Simulation summary

According to r²SCAN with semicore states, an In atom (bonded to 6 O at 2.15 to 2.32 Å) in amorphous In-Ga-Zn oxide (In:Ga:Zn = 10:1:1) (defect-free, quenched sample 1) (remark: such values missed their lab check, which had only other elements; a learned potential made the glass; the sign means little, as η is near 1) has a quadrupole coupling C_Q of ¹¹⁵In of -148 MHz.